Calculated properties

Task: estimate the DFT (r2SCAN) result for SmNi9In2 [P4/mbm].
Answer: electrons per atom (filled shells, In 5p) 2.5 and band centre from the Fermi level (filled shells, In 5p) -3.92 eV

Q: What does DFT (r2SCAN) give for NiCuAl [P63/mmc]?
A: The electrons per atom (filled shells, Ni 3d) is 9.0, the band centre from the Fermi level (filled shells, Ni 3d) is -2.00 eV, the electrons per atom (filled shells, Cu 3d) is 9.7, the band centre from the Fermi level (filled shells, Cu 3d) is -3.42 eV, the electrons per atom (filled shells, Al 3p) is 2.6 and the band centre from the Fermi level (filled shells, Al 3p) is -4.01 eV.

Q: What does r²SCAN+rVV10 give for Sr2Y4Sb3N2 [I4/mmm]?
A: The electrons per atom (filled shells, N 2p) is 4.3 and the band centre from the Fermi level (filled shells, N 2p) is -2.98 eV.

Q: What does DFT (r2SCAN) give for BaCe$_2$ZnN$_4$ [Cmcm]?
A: The electrons per atom (filled shells, Ba 5p) is 5.9, the band centre from the valence band top (filled shells, Ba 5p) is -12.02 eV, the electrons per atom (filled shells, Ce 5d) is 1.8, the band centre from the valence band top (filled shells, Ce 5d) is -2.16 eV, the electrons per atom (filled shells, Ce 4f) is 1.0 and the band centre from the valence band top (filled shells, Ce 4f) is -0.79 eV.

Q: What does DFT (r2SCAN) give for CaYPd$_4$Al$_2$ [P$\bar{6}$m2]?
A: The electrons per atom (filled shells, Y 4d) is 1.9, the band centre from the Fermi level (filled shells, Y 4d) is -2.66 eV, the electrons per atom (filled shells, Pd 4d) is 9.4, the band centre from the Fermi level (filled shells, Pd 4d) is -3.42 eV, the electrons per atom (filled shells, Al 3p) is 2.2 and the band centre from the Fermi level (filled shells, Al 3p) is -2.99 eV.

Task: estimate the DFT (r2SCAN) result for Cs$_2$Al$_2$O$_3$F$_2$ [C2/m].
Answer: electrons per atom (filled shells, Cs 5p) 5.9, band centre from the valence band top (filled shells, Cs 5p) -6.64 eV, electrons per atom (filled shells, Al 3p) 0.7, band centre from the valence band top (filled shells, Al 3p) -3.14 eV, electrons per atom (filled shells, O 2p) 5.3 and band centre from the valence band top (filled shells, O 2p) -1.62 eV

Task: estimate the r²SCAN+rVV10 result for C$_{11}$H$_{18}$F$_3$NO$_3$ [P2$_1$/m].
Answer: electrons per atom (filled shells, N 2p) 3.7, band centre from the valence band top (filled shells, N 2p) -6.81 eV, electrons per atom (filled shells, F 2p) 5.1 and band centre from the valence band top (filled shells, F 2p) -5.76 eV

Task: estimate the DFT (r2SCAN) result for Hf6CrAs2 [P-62m].
Answer: electrons per atom (filled shells, Hf 5d) 3.1, band centre from the Fermi level (filled shells, Hf 5d) -2.00 eV, electrons per atom (filled shells, Cr 3d) 5.1, band centre from the Fermi level (filled shells, Cr 3d) -1.90 eV, electrons per atom (filled shells, As 4s) 1.5 and band centre from the Fermi level (filled shells, As 4s) -12.03 eV

Q: What does DFT (r2SCAN) give for La$_2$ZnGa$_{10}$ [I4/mmm]?
A: The electrons per atom (filled shells, Ga 4s) is 1.1, the band centre from the Fermi level (filled shells, Ga 4s) is -6.94 eV, the electrons per atom (filled shells, Ga 4p) is 2.1 and the band centre from the Fermi level (filled shells, Ga 4p) is -3.85 eV.

Task: estimate the r²SCAN+rVV10 result for C$_7$H$_5$Br$_2$O$_2$Re [P2$_1$/m].
Answer: electrons per atom (filled shells, Re 5d) 5.5, band centre from the valence band top (filled shells, Re 5d) -3.12 eV, electrons per atom (filled shells, H 1s) 0.6, band centre from the valence band top (filled shells, H 1s) -6.90 eV, electrons per atom (filled shells, C 2p) 2.6 and band centre from the valence band top (filled shells, C 2p) -5.75 eV

Task: estimate the DFT (r2SCAN) result for Heusler Ni$_2$TaAl.
Answer: electrons per atom (filled shells, Ni 3d) 8.8, band centre from the Fermi level (filled shells, Ni 3d) -2.44 eV, electrons per atom (filled shells, Ta 5d) 4.1, band centre from the Fermi level (filled shells, Ta 5d) -3.29 eV, electrons per atom (filled shells, Al 3p) 2.6 and band centre from the Fermi level (filled shells, Al 3p) -3.87 eV

Q: What does DFT (r2SCAN) give for La6PdAu2C [P21/c]?
A: The electrons per atom (filled shells, La 5d) is 2.1, the band centre from the Fermi level (filled shells, La 5d) is -1.76 eV, the electrons per atom (filled shells, La 4f) is 0.2, the band centre from the Fermi level (filled shells, La 4f) is -1.80 eV, the electrons per atom (filled shells, Pd 4d) is 9.2 and the band centre from the Fermi level (filled shells, Pd 4d) is -3.73 eV.

Task: estimate the DFT (r2SCAN) result for Sc$_6$RhBi$_2$ [P$\bar{6}$2m].
Answer: electrons per atom (filled shells, Bi 6p) 4.0 and band centre from the Fermi level (filled shells, Bi 6p) -3.28 eV

Q: What does DFT (r2SCAN) give for LaRhPtAl5 [Imm2]?
A: The electrons per atom (filled shells, La 5d) is 2.1, the band centre from the Fermi level (filled shells, La 5d) is -2.37 eV, the electrons per atom (filled shells, La 4f) is 0.2, the band centre from the Fermi level (filled shells, La 4f) is -1.56 eV, the electrons per atom (filled shells, Rh 4d) is 8.5 and the band centre from the Fermi level (filled shells, Rh 4d) is -3.09 eV.

Task: estimate the DFT (r2SCAN) result for TiNbSb [I4/mmm].
Answer: electrons per atom (filled shells, Sb 5p) 3.7 and band centre from the Fermi level (filled shells, Sb 5p) -3.85 eV

Task: estimate the DFT (r2SCAN) result for NdNi2Sn2 [P4/nmm].
Answer: electrons per atom (filled shells, Sn 5p) 2.9 and band centre from the Fermi level (filled shells, Sn 5p) -3.05 eV